With PBEsol, we obtain for Sc2PdCu (P4/mmm, #123) a density of states within about 0.2 eV of the Fermi level of 0.705 states/eV per atom and a mean Fermi velocity of 4.902 10⁵ m/s.
Calculations on LuCuO2 (P6_3/mmc, #194) with MS0 yield a mean electron effective mass of 0.66 m_e.
With r2SCAN, we obtain for In2BiO2 (Fmmm) a volume of 19.1 Å³/atom.
With LDA, we obtain for ZnCN2 (I-4m2, #119) a hole mass (harmonic mean over directions) of 0.801 m_e, a shear modulus (Hill average) of 18.99 GPa, a Young's modulus (Hill average) of 53.57 GPa, an elastic constant C11 of 137.1 GPa and an elastic constant C12 of 26.48 GPa.